Simulation summary

NaBiZr₂O₆ (Imm2, No. 44) / r²SCAN+D3(BJ)-ATM / V/N 13.3 Å3/atom
ScRu₃C (Pm3̄m, No. 221) / SOGGA / electronic DOS in a window of about ±0.2 eV centered on the Fermi energy 0.728 states/eV per atom
BaAsF (Cmcm, No. 63), (001) plane strained biaxially by -1% / hybrid DFT (HSE06) / min. optical phonon freq. at Γ (imag. as negative) 74.48 1/cm
CaSb₂S₃O (Cm, No. 8) / hybrid DFT (HSE06) / V/N 25.4 Å3/atom
rock-salt InSe (Fm3̄m, No. 225), (001) plane strained biaxially by +2.25% / hybrid DFT (HSE06) / calculated band-gap energy 0.00 eV [observed: unstrained InSe (layered): band gap = 1.29 eV (indirect)]
Sr₂Ag₂Al (Immm, No. 71) / MACE-MPA-0 (machine-learned potential) / bulk modulus K 34 GPa
K₂HfF₄BrCl (Cm, No. 8), at p = 1.5 GPa / DFT (r2SCAN) / V/N 20.1 Å3/atom
W₄SiGe₇ (Imm2, No. 44) / vdW-DF3-opt1 / formation energy per atom -0.01 eV per atom
K4STe (R-3m) / DFT (PBEsol) / electron effective mass 0.32 m_0
CaAlGa₂ (Cmcm, No. 63) / hybrid DFT (HSE06) / electronic DOS in a window of about ±0.2 eV centered on the Fermi energy 0.260 states/eV per atom
BeCdHg₂Te₄ (I4̄, No. 82) / DFT (PBEsol) / V/N 30.7 Å3/atom
Cs₂Na₃AgF₆ (C2, No. 5) / SevenNet-l3i5 (machine-learned potential) / min. optical phonon freq. at Γ (imag. as negative) 45.84 1/cm